Cu$_{4}$NiSi$_{2}$S$_{7}$ [#5]
functional: r2SCAN meta-GGA
minimum distance from Ni to its nearest neighbors: 2.274 Å
distance from Ni to its farthest first-shell neighbor: 2.275 Å

TiNiCu$_{2}$ [#11]
functional: r2SCAN meta-GGA
minimum distance from Ni to its nearest neighbors: 2.411 Å
distance from Ni to its farthest first-shell neighbor: 2.821 Å

Fe$_{3}$Ni [#10]
functional: DFT (PBEsol)
minimum distance from Ni to its nearest neighbors: 2.423 Å
distance from Ni to its farthest first-shell neighbor: 2.443 Å

wolframite-type NiMoO4 [P2/c]
functional: HSE06 hybrid DFT
minimum distance from Ni to its nearest neighbors: 2.043 Å
distance from Ni to its farthest first-shell neighbor: 2.109 Å